formula	symmetry	system	functional	result
rubidium neptunium niobium oxide (RbNpNbO6)	Imma, No. 74	-	r2SCAN+U	E_above_hull 34 meV/atom; ρ_calc 5.53 g/cm^3
Y2CuAl8	P4/mmm	-	DFT-r2SCAN	occupation n_4d per Y atom 2.7; occupied Y 4d band centre relative to EF -2.64 eV; occupation n_3d per Cu atom 9.7; occupied Cu 3d band centre relative to EF -4.62 eV; occupation n_3p per Al atom 2.1; occupied Al 3p band centre relative to EF -3.52 eV
ordered NiTe1.5Se0.5	C2/m, No. 12	-	r2SCAN+rVV10	bulk modulus K 55 GPa
Mg2Ir3Zn3 intermetallic	Amm2, No. 38	193Ir Mössbauer parameters	DFT-r2SCAN	mean isomer shift δ with respect to metallic iridium -0.20 mm/s